| formula | symmetry | system | observed | method | formation enthalpy [eV per atom] |
|---|---|---|---|---|---|
| InGeTe3 | R-3, #148 | - | - | r²SCAN+rVV10 | -0.3 |
| magnesium nickel titanium nitride Mg2NiTi5N8 | C2/m, #12 | - | - | DFT-r2SCAN | -1.5 |
| ZnGeC | R-3m, #166 | - | - | DFT-r2SCAN | 0.5 |
| cobalt niobium molybdenum sulfide Co2NbMoS6 | C2/m, #12 | - | - | r²SCAN+rVV10 | -0.9 |
| Zn2CoMnO4 | Pc | - | - | r²SCAN+U | -1.6 |
| barium cobalt tin nitride BaCo2Sn2N | I4/mmm, #139 | - | - | DFT-r2SCAN | -0.4 |
| titanium vanadium nitride Ti4VN4 | I4/m, #87 | - | - | DFT-r2SCAN | -1.7 |
| barium osmium oxide BaOsO3 | Pm-3m, #221 | spin polarisation off | - | DFT-r2SCAN | -1.9 |
| calcium tin oxide Ca9Sn3O | P-3m1, #164 | - | - | DFT-r2SCAN | -1.0 |
| Fe2O3 (iron sesquioxide) | C2/m, #12 | - | Fe2O3 (R-3c): formation enthalpy -824.2 kJ/mol | r²SCAN+U+rVV10 | -1.6 |
| copper niobium oxide Cu2NbO3 | P-1, #2 | - | - | DFT-r2SCAN | -1.8 |
| BaHfAl intermetallic | Pnma, #62 | - | - | DFT-r2SCAN | 0.2 |